Task: estimate the r2SCAN+rVV10 result for the Si$_{0.5}$Ge$_{0.5}$(100)-(2×1) surface with one H on each dimer atom, after I has replaced 0.8 H per nm² (1.23 nm² surface cell) (remark: from a provisional projection; one random arrangement of the alloy).
Answer: mean ICOHP of the intact back bonds to Ge, Si before the modification (surface Ge bonded to 1 I of the added atoms) -5.11 eV and mean ICOHP of the intact back bonds to Ge, Si after the modification (surface Ge bonded to 1 I of the added atoms) -5.06 eV